ΔSCF with r²SCAN gives hBN with C on B(-1,-1) B(0,0) B(1,0) B(1,1) N(-1,-1) N(0,0) N(1,0) and Be on B(0,-1) at (0, +1)% strain a ground-state-to-triplet energy gap of 2.53 eV.